First-principles data

According to rev-vdW-DF2, SrWON2 (Pna21) has a theoretical minimum vertical gap between the valence and conduction bands of 0.51 eV.
At the HSE06 level, (BF3)(SOClF)(CF4)2 (P1) shows a theoretical minimum vertical gap between the valence and conduction bands of 6.06 eV.
According to HSE06, B4O3N2 (P1) has a theoretical minimum vertical gap between the valence and conduction bands of 6.26 eV.
According to HSE06, Li8(NO3)6(O2) (C2/c) has a theoretical minimum vertical gap between the valence and conduction bands of 3.33 eV.
At the r²SCAN level, gahnite (ZnAl2O4) shows a theoretical minimum vertical gap between the valence and conduction bands of 4.77 eV.
According to HSE06, AgAlO2 (Pna2_1) has a theoretical minimum vertical gap between the valence and conduction bands of 2.66 eV.
At the HSE06 level, Ga3GeSbAs2 (Imm2) shows a theoretical minimum vertical gap between the valence and conduction bands of 0.85 eV.
According to HSE06, Ni3PdO8 (R-3m) has a theoretical minimum vertical gap between the valence and conduction bands of 2.74 eV.